Formula & Space group & System & Theory & Remark & Atomic volume [A^3/atom] \\
\hline
Cd₅Se₃Te₂ & Imm2, no. 44 & - & hybrid DFT (HSE06) & - & 31 \\
CaAg₂In & Fm3̄m, no. 225 & - & PET-MAD-S 1.6 (machine-learned potential) & - & 21 \\
Ba2AgAu4Bi3 & P-4m2 & - & PET-OMAD-S (machine-learned potential) & - & 27 \\
Mg₆TeS₅ & Cm, no. 8 & - & PBEsol+D3 & - & 24 \\
InSbO₃ & R3m, no. 160 & 1.5 GPa & DFT (LDA) & - & 15 \\
Zn₃Al & C2/m, no. 12 & +1% (010) biaxial strain & DFT (PBEsol) & doubtful: the k-mesh, or the interpolation on it, may be too coarse & 15 \\
SrNiZnGe₂ & I4mm, no. 107 & - & DFT (r2SCAN) & - & 19 \\
SrMg2AuGa & I4mm & - & DFT (r2SCAN) & - & 24 \\